| Crystal | Functional | Remark | lg(k_des/s⁻¹) at T = 200 °C | lg(k_des/s⁻¹) at T = 300 °C | lg(k_des/s⁻¹) at T = 400 °C |
|---|---|---|---|---|---|
| adsorption system BH2OC(CH3)(CHC(CH3)(O)) on ruthenium (10-11) | detailed balance with unit sticking on r2SCAN+rVV10//rev-vdW-DF2 | the same calculation in rev-vdW-DF2 missed its lab check on binding energies; some starts fell apart, so it may be short-lived | -18.7 | -12.2 | -7.6 |
| CH3NCCH2 adsorbed on Ru/Si-terminated CsCl-type RuSi(110) | detailed balance with unit sticking on rev-vdW-DF2 | this method missed its lab check on binding energies | 0.3 | 3.6 | 5.9 |
| C6H6 on the Si-terminated (110) surface of Mo3Si | detailed balance with unit sticking on optB88-vdW//rev-vdW-DF2 | the same calculation in rev-vdW-DF2 missed its lab check on binding energies | 9.2 | 10.2 | 10.8 |
| atomic I adsorbate on the Si termination of PtSi(011) (b < a < c) | detailed balance with unit sticking on r2SCAN+rVV10//rev-vdW-DF2 | the same calculation in rev-vdW-DF2 missed its lab check on binding energies | -16.3 | -11.0 | -7.3 |
| Cl atom adsorbed on the Rh(111) surface | detailed balance with unit sticking on RPBE//rev-vdW-DF2 | the same calculation in rev-vdW-DF2 missed its lab check on binding energies | -16.5 | -11.1 | -7.3 |
| Ti(CH3)2Cp2 adsorbed on Si-terminated C49-TiSi2(021) (axes a < c < b) | detailed balance with unit sticking on optB88-vdW//rev-vdW-DF2 | the same calculation in rev-vdW-DF2 missed its lab check on binding energies | 5.0 | 7.3 | 8.8 |
| AlF adsorbed on W(110) | detailed balance with unit sticking on optB88-vdW//rev-vdW-DF2 | the same calculation in rev-vdW-DF2 missed its lab check on binding energies | -11.1 | -6.4 | -3.2 |
| SiHI3 on the Si-terminated (10-12) surface of NbSi2 | detailed balance with unit sticking on rev-vdW-DF2 | this method missed its lab check on binding energies; an adsorbate has partly split; some starts fell apart, so it may be short-lived | -0.2 | 2.7 | 4.8 |
| adsorbed SiH4 on Co(0001) | detailed balance with unit sticking on rev-vdW-DF2 | this method missed its lab check on binding energies; some starts fell apart, so it may be short-lived | -5.7 | -2.1 | 0.3 |
| SiH2Cl2 on the Si-terminated (110) surface of Mo5Si3 | detailed balance with unit sticking on RPBE//rev-vdW-DF2 | the same calculation in rev-vdW-DF2 missed its lab check on binding energies | 12.0 | 12.8 | 13.3 |
| adsorbed H2O on Ir(211) | detailed balance with unit sticking on rev-vdW-DF2 | this method missed its lab check on binding energies | 7.8 | 9.0 | 9.7 |
| Al(CH3CH(CH2)CH3)2(CH2CHCH2) adsorbed on Al/Co-terminated CoAl(110) | detailed balance with unit sticking on RPBE//rev-vdW-DF2 | the same calculation in rev-vdW-DF2 missed its lab check on binding energies; a bond is so stretched that an adsorbate may be little more than its pieces; the program warned about an electronic state; some starts fell apart, so it may be short-lived | 9.4 | 11.1 | 12.3 |
| AlH(CH3)Br on the Al-terminated (110) surface of Al3Ta | detailed balance with unit sticking on r2SCAN+rVV10//rev-vdW-DF2 | the same calculation in rev-vdW-DF2 missed its lab check on binding energies | -5.7 | -1.6 | 1.2 |
| adsorbed BHCl2 on Mo(110) | detailed balance with unit sticking on RPBE//rev-vdW-DF2 | the same calculation in rev-vdW-DF2 missed its lab check on binding energies | 2.5 | 5.0 | 6.7 |
| TaBr4 adsorbate on an ε-TaN(10-11) slab with N termination | detailed balance with unit sticking on RPBE//rev-vdW-DF2 | the same calculation in rev-vdW-DF2 missed its lab check on binding energies; some starts fell apart, so it may be short-lived | -17.2 | -11.0 | -6.7 |
| SiI2 on the mixed cobalt/silicon-terminated CoSi2 (110) surface | detailed balance with unit sticking on optB88-vdW//rev-vdW-DF2 | the same calculation in rev-vdW-DF2 missed its lab check on binding energies; an adsorbate has partly split | -9.4 | -4.8 | -1.6 |
| HN(CH3)2(ads) on TiSi(210) (Si-term., b < c < a) | detailed balance with unit sticking on r2SCAN+rVV10//rev-vdW-DF2 | the same calculation in rev-vdW-DF2 missed its lab check on binding energies | 2.0 | 4.6 | 6.3 |
| Si2Cl6 on the Si-terminated (10-12) surface of TaSi2 | detailed balance with unit sticking on r2SCAN+rVV10//rev-vdW-DF2 | the same calculation in rev-vdW-DF2 missed its lab check on binding energies | 11.9 | 12.7 | 13.3 |
| adsorbed MoOCl2 on silicon-terminated MoSi2(10-11) (hexagonal polymorph) | detailed balance with unit sticking on r2SCAN+rVV10//rev-vdW-DF2 | the same calculation in rev-vdW-DF2 missed its lab check on binding energies | -26.7 | -18.7 | -13.2 |
| Pt(MeCp)(CH3)3 adsorbed on Pt(111) | detailed balance with unit sticking on rev-vdW-DF2 | this method missed its lab check on binding energies | 3.3 | 6.0 | 7.8 |
| Al(CH3CH(CH2)CH3)2Cp adsorbed on Al-terminated RuAl(100) | detailed balance with unit sticking on optB88-vdW//rev-vdW-DF2 | the same calculation in rev-vdW-DF2 missed its lab check on binding energies | -0.3 | 3.4 | 5.9 |
| N2 adsorbed on Al-terminated θ-CuAl2(001) | detailed balance with unit sticking on r2SCAN+rVV10//rev-vdW-DF2 | the same calculation in rev-vdW-DF2 missed its lab check on binding energies; the surface itself rearranges | 12.9 | 13.5 | 14.0 |
| cyclo[CH(CH2CH3)CH2CH2CH2CH2] adsorbed on Si-terminated NiSi2(111) | detailed balance with unit sticking on r2SCAN+rVV10//rev-vdW-DF2 | the same calculation in rev-vdW-DF2 missed its lab check on binding energies | 11.5 | 12.3 | 12.9 |
| cyclopentadiene adsorbed on Ni(111) | detailed balance with unit sticking on optB88-vdW//rev-vdW-DF2 | the same calculation in rev-vdW-DF2 missed its lab check on binding energies | 0.4 | 3.3 | 5.4 |